DFT results

Within r2SCAN, rhombohedral Ti$_{3}$V$_{2}$N$_{5}$ (R$\bar{3}$m) (remark: doubtful) is found to have a DOS within ~0.2 eV of E$_{F}$ of 0.491 states/eV per atom.
Within PBEsol, tetragonal Nd$_{2}$BiO$_{2}$ (I4/mmm) (+2% biaxial strain in the (001) plane, other dimensions held) is found to have a DOS within ~0.2 eV of E$_{F}$ of 2.196 states/eV per atom, a spin polarization near the Fermi level of 93.13 %, a maximum site-projected spin moment of 2.910 μ_B, an elastic strain energy of 7.601 meV per atom and an average of the two in-plane principal stresses (tension taken as positive) of 3.105 GPa.
Within PW91, tetragonal TaSi$_{3}$Ge$_{4}$ (P$\bar{4}$m2) is found to have a DOS within ~0.2 eV of E$_{F}$ of 0.534 states/eV per atom.
monoclinic Fe$_{3}$Ni$_{3}$C$_{2}$ (C2) (-4.5% uniaxial strain along [001], other dimensions held) was studied in PBE, where its DOS within ~0.2 eV of E$_{F}$ equals 0.742 states/eV per atom, its spin polarization near the Fermi level equals -29.41 % and its maximum site-projected spin moment equals 2.071 μ_B.